DFT results

## Hf3Ta2Nb2N7 in R3m
PET-OMAD-S (machine-learned potential) results
remark: without LO-TO splitting
maximum zone-center phonon frequency (no LO-TO splitting): 597 1/cm

## Ag₂Al₈PtRu in C2
PET-OMat-S (machine-learned potential) results
mean atomic volume: 16.7 A^3/atom